Q: What does r2SCAN meta-GGA give for HoCoC2 in Amm2?
A: The abs. cross section per particle volume (small sphere in water, 400–700 nm) is 12 μm²/μm³ and the abs. cross section per particle volume (small sphere in water, 700–1350 nm) is 8.4 μm²/μm³.